Hf2ZrPtS8 [C2/m] | LC-ωPBE | computed band gap 6.0 eV
Zr2Co2Ag [Immm] | PET-OMat-S (machine-learned potential) | lowest optical phonon at the zone centre (negative if imaginary) 109.0 cm⁻¹
rhombohedral NiCd$_2$Zn$_3$O$_6$ [R3, rhombohedral] | PBEsol (remark: without LO-TO splitting) | highest zone-center phonon 511 cm⁻¹
IrNiSi4 [R-3m] | HSE06 | formation energy -0.5 eV per atom
Nb2MoPd [P4/mmm] | PET-MAD-S 1.6 (machine-learned potential) | formation energy -0.2 eV per atom
IrIn2 [Fm-3m] | N12-SX | density of states within about 0.2 eV of the Fermi level 0.410 states/eV per atom | mean Fermi velocity 10.15 10⁵ m/s
tetragonal Au$_4$Al$_2$Sn$_3$BiSb$_2$ [I$\bar{4}$2m, tetragonal], on the lattice of Au4In2Sn3BiSb2 | r2SCAN | mean distance to the nearest neighbour 2.870 Å | mean distance from the Al site to its 4 nearest neighbours 2.756 Å
monoclinic Hf$_2$SnPtSe$_8$ [P2/m, monoclinic] | HSE06+D3(BJ) | formation energy -0.9 eV per atom
rhombohedral Ba$_2$AgP [R$\bar{3}$m, rhombohedral] | TASK | computed band gap 1.5 eV
trigonal Ce$_2$N$_2$S [P$\bar{3}$m1, trigonal], on the lattice of Ce2N2Se | HSE06 | mean distance to the nearest neighbour 2.435 Å | mean distance from the S site to its 12 nearest neighbours 3.236 Å
monoclinic Ba$_3$Sr$_3$AsP$_2$Br$_3$ [Cm, monoclinic] | PBEsol (remark: doubtful) | electron effective mass 0.45 electron masses
cubic Al$_3$BN$_4$ [P$\bar{4}$3m, cubic], at 6 GPa | r²SCAN+D4 | lowest optical phonon at the zone centre (negative if imaginary) 352.1 cm⁻¹ | mean electronic relative permittivity 4.443 | long-wavelength refractive index (mean over directions) 2.108 | birefringence (extraordinary less ordinary index) 0.000
Hf3CB2 [I4/mmm] | r2SCAN | resistivity times mean free path, ρλ (along c) 9.752 10⁻¹⁶ Ω m²
L10 PtPd [P4/mmm] | r2SCAN | resistivity from phonons at 300 K (in the basal plane) 9.471 μΩ cm | resistivity from phonons at 300 K (along c) 9.884 μΩ cm | electron-phonon coupling constant λ 0.485 | electrons' mean free path at 300 K 6.522 nm
rhombohedral B$_3$AlPSb$_3$ [R3m, rhombohedral] | r²SCAN+D3(BJ)-ATM | formation energy 0.3 eV per atom
tetragonal Zr$_2$RuIn [P4/mmm, tetragonal] | PET-OMat-S (machine-learned potential) (remark: without LO-TO splitting) | highest zone-center phonon 205 cm⁻¹
cubic YRhS [F$\bar{4}$3m, cubic] | HSE12 | computed band gap 0.6 eV
Cu2HgSiSeTe3 [Cm] | r2SCAN | volume 27 Å³ per atom
hexagonal SrPd$_3$Au$_2$ [P6/mmm, hexagonal] | r2SCAN | density of states within about 0.2 eV of the Fermi level 0.499 states/eV per atom | Drude plasma energy (mean over directions) 4.113 eV | Drude plasma energy (in the basal plane) 3.337 eV | Drude plasma energy (along c) 5.337 eV | resistivity times mean free path, ρλ (mean over directions) 17.89 10⁻¹⁶ Ω m² | resistivity times mean free path, ρλ (in the basal plane) 21.95 10⁻¹⁶ Ω m²
orthorhombic Rh$_6$Cu$_3$SnSi$_2$ [Immm, orthorhombic] | PBEsol | density of states within about 0.4 eV of the Fermi level 0.486 states/eV per atom | shear modulus (Hill average) 80.47 GPa | Young's modulus (Hill average) 216.5 GPa | highest zone-centre vibration of the computed cell 291.9 cm⁻¹ | energy of mixing from Rh2CuSi and Rh2CuSn in the Fm-3m structure 8.639 meV/atom | Poisson's ratio (Hill average) 0.345
orthorhombic Ga$_3$BP$_3$Sb [Amm2, orthorhombic], on the lattice of Al3BP3Sb | HSE06 | computed band gap 1.5 eV
tetragonal CoNi$_5$ [P4/mmm, tetragonal], +1.6% uniaxial strain along [110], other dimensions held | r2SCAN (remark: without LO-TO splitting) | highest zone-center phonon 287 cm⁻¹
orthorhombic AgGaSSe [I2$_1$2$_1$2$_1$, orthorhombic], on the lattice of AgInSSe | r2SCAN | mean distance to the nearest neighbour 2.487 Å | mean distance from the Ga site to its 4 nearest neighbours 2.437 Å
tetragonal Sc$_2$Au$_2$CuAg [I4/mmm, tetragonal] | r²SCAN+SOC | volume 17 Å³ per atom
tetragonal CaCdF$_4$ [P4/mmm, tetragonal] | LDA (VWN) (remark: doubtful: it includes the strain energy of another functional's geometry) | energy of mixing from CaF2 and CdF2 in the Fm-3m structure 3.516 meV/atom
rhombohedral NaLi$_2$PBr$_6$ [R$\bar{3}$, rhombohedral] | PET-OMat-S (machine-learned potential) | bulk modulus 16 GPa
MnIrGa [I4mm], on the lattice of MnCoGa | PBEsol+DMFT | largest lasting moment of a d shell in the paramagnet 2.509 μB | largest instantaneous moment of a d shell 2.962 μB
Ni2CuIn [Fm-3m] | HSE06 (remark: doubtful: it includes the strain energy of another functional's geometry) | formation energy -0.1 eV per atom
ScRhPt2 [P4/mmm] | optB88-vdW | lowest optical phonon at the zone centre (negative if imaginary) 112.7 cm⁻¹
B1 NaBr, +2% uniaxial strain along [110], other dimensions held | LDA | electron effective mass 0.29 electron masses
orthorhombic In$_3$SbSeS [Cmcm, orthorhombic] | r2SCAN (remark: doubtful: the cell and its end members may not have kept one structure) | energy of mixing from In3SbSe2 and In3SbS2 in the I4/mmm structure 0.297 meV/atom
trigonal Cd$_3$Mn$_3$S$_2$Se$_4$ [P$\bar{3}$m1, trigonal] | PBEsol (remark: not the ground state) | transverse speed of sound in a polycrystal 2.323 km/s | elastic Debye temperature 286.0 K